compound, space group, method, remark, result
rhombohedral CaPdAu₂, R3̄m, r²SCAN, -, resistivity times mean free path along worst axis 20.3 ×10⁻¹⁶ Ω m²
tetragonal SrPd₂GeSb, P4/nmm, r²SCAN, -, states at the Fermi level 0.49 per eV per atom
orthorhombic Cs₃InCl₄, Cmcm, r²SCAN+rVV10, -, mean electron effective mass 0.82 electron masses
tetragonal Sr₂PdAg₃Zn₄, P4̄m2, r²SCAN, -, field gradient Vzz (Sr) -0.47 ×10²¹ V/m²; field gradient's asymmetry (Sr) 0.22; quadrupole coupling size (Sr) 3.45 MHz; highest NQR line (Sr) 0.573 MHz; field gradient Vzz (Pd) 4.73 ×10²¹ V/m²; field gradient's asymmetry (Pd) 0.00
trigonal Sr₃Nb₂VO₉, P3̄m1, r²SCAN+U, -, calculated least direct gap 0.78 eV
Ta4CoRh5, P-1, r²SCAN, -, mean Bader basin volume (Ta) 13.4 Å³; mean Bader basin volume (Co) 12.8 Å³; mean Bader basin volume (Rh) 16.7 Å³
rhombohedral NdBN₂, R3̄c, HSE06, 4f levels left out, calculated band gap 3.20 eV
orthorhombic Ca₂La₃Ru, Immm, r²SCAN, -, states at the Fermi level per eV per atom of its element (Ca 3d) 0.65; states at the Fermi level per eV per atom of its element (La 5d) 1.22; states at the Fermi level per eV per atom of its element (La 4f) 0.10; states at the Fermi level per eV per atom of its element (Ru 4d) 0.24
cubic AgGa₃, Pm3̄m, r²SCAN, -, interband ε2 (3 eV) 7.0; interband ε2 (5 eV) 2.4
orthorhombic Ce₂RhN₃, Immm, r²SCAN, -, interband ε2 (3 eV) 8.3; interband ε2 (5 eV) 5.5
monoclinic Zr₄AsTe₅, C2/m, r²SCAN+rVV10, -, "electrons per atom (filled shells, Zr 4d) 3.0; band centre from the Fermi level (filled shells, Zr 4d) -2.85 eV; electrons per atom (filled shells, As 4s) 1.5; band centre from the Fermi level (filled shells, As 4s) -12.06 eV; electrons per atom (filled shells, As 4p) 3.8; band centre from the Fermi level (filled shells, As 4p) -4.21 eV"
trigonal K₃ScSb₂O₆, P3̄m1, r²SCAN, -, r2SCAN gap without the coupling 3.04 eV
triclinic C₆S₄I₄, P1̄, r²SCAN+rVV10, -, electron mass (at 5° from the normal to the bc plane) 2.7 m_e; electron mass (at 13° from [01−1]) 3.8 m_e; electron mass (at 24° from [011]) 11 m_e
tetragonal W₂RuPt, P4/mmm, r²SCAN, -, volume 14.9 Å³ per atom
hexagonal Cs₃TeSe, P6̄, r²SCAN+rVV10, -, electron density of states mass 3.3 m_e; effective density of conduction states at 300 K 1.5e+20 per cm³; distance to the next conduction band 2.02 eV; hole mass 1.8 m_e; hole density of states mass 3.6 m_e; effective density of valence states at 300 K 1.7e+20 per cm³
SrPt4Zn8, I4/mmm, r²SCAN, -, absorption of a small sphere in water (400 to 700 nm) 27 μm²/μm³; absorption of a small sphere in water (700 to 1350 nm) 4.1 μm²/μm³